DFT results

Q: What does rSCAN give for fluorite-type nickel disilicide (+2% biaxial strain parallel to (111))?
A: The theoretical band gap Eg is 0.0 eV.

Q: What does HSE06@PBE give for InGa2Al3N6 [P3m1] (-1% uniaxial strain along [0001])?
A: The theoretical band gap Eg is 2.4 eV.

Task: estimate the r2SCAN result for an isolated sheet of AlGaMgS4.
Answer: theoretical band gap Eg 0.0 eV

Q: What does r2SCANh give for rutile-type cobalt(II) fluoride?
A: The theoretical band gap Eg is 3.7 eV.

Q: What does PBE give for an isolated sheet of Ge2S2TeSe?
A: The theoretical band gap Eg is 0.0 eV.

Q: What does revPBE+D3(BJ) give for CaGe2O5 [P-1, triclinic] (+3% strain along [010], no Poisson relaxation)?
A: The theoretical band gap Eg is 2.1 eV.

Q: What does PBE give for MoSiC2 [P63mc, hexagonal] (+2% biaxial strain parallel to (0001), zero out-of-plane strain)?
A: The theoretical band gap Eg is 0.0 eV.

Q: What does HSE06+D3(BJ) give for Cu2InGaO4 [P-3m1] (+1.5% uniaxial strain along [0001], other dimensions held)?
A: The theoretical band gap Eg is 1.7 eV.